Task: estimate the OFR2 result for a Pt dopant on an Ag site (next to 8 Ag, 2 Al and 2 In) in Ag₆InAl (P4/mmm) (sublattice concentration 1/24) (remark: doubtful: it includes the strain energy of another functional's geometry).
Answer: energy of substitution -0.8 eV

Q: What does HSE give for an As dopant on an O site (site 1 of 3) in lanthanum metaborate (C2/c) (sublattice concentration 1/36)?
A: The energy of substitution is 7.7 eV.

Q: What does GGA-PBEsol give for a Sb dopant on a vanadium site (12-fold site) in V₅Se₄ (I4/m) (sublattice concentration 1/15)?
A: The energy of substitution is 3.3 eV.

Task: estimate the OFR2 result for Au substituting for Ni in ScNi4Ga (F-43m) (1 in 16) (remark: doubtful: it includes the strain energy of another functional's geometry).
Answer: energy of substitution 0.5 eV